DFT results

- W_Sc substitutional defect at the coincidence-site interface of Al$_{3}$Sc(111) and TiN(111), the latter N-terminated, one solute per 0.87 nm² of interface, lattice-matched at 1:4 surface cells with a 0° twist, mismatch strain of -3.4% and -3.4% taken up by TiN: PBEsol (remark: not checked against measurements; an idealized interface, with no sites tried inside the TiN) energy of the solute at its most stable segregation site minus that on a substitutional site in bulk Al$_{3}$Sc -0.35 eV
- Co replacing Al at the Σ3 (112) symmetric tilt boundary about [1$\bar{1}$0] in Cu3Au-type Al$_{3}$Sc, Al substitutional site, 0.3 Å off the boundary plane, 1 solute/1.64 nm²: r2SCAN (remark: not checked against measurements) energy of the segregated solute minus that of the solute on a substitutional site in bulk Al$_{3}$Sc 0.00 eV